an O vacancy in a stack of orthorhombic Hf0.5Zr0.5O2 between TiN(111) electrodes with 5.6 more O per nm², 1.5 Å from the electrode's outer plane at interface 1, at a site bonded to 2 Hf + 3 Ti, 6.3×10¹³ per cm²
functional: HSE06 hybrid DFT
remark: one site in one model; the defect moves or rebonds away from this site; run without spin; not checked against measurements
E^f at EF of the metal electrode, vs. O₂ molecules: 4.90 eV
energy change on transferring O from this site to an interstitial site within the gate metal (negative if favorable): 5.99 eV
energy cost of moving oxygen from this site into an existing nitrogen vacancy in the electrode (negative when favourable): 0.46 eV
O transfer energy from this site to the nearer interface (negative = favourable): 0.51 eV

elemental tantalum in Im3̄m
functional: RPBE
remark: not checked against measurements
combined area of the spin-up and spin-down Fermi surfaces: 69.7 Å⁻²
vF (Fermi-surface average): 6.49 ×10⁵ m/s
N(EF): 1.34 states/(eV atom)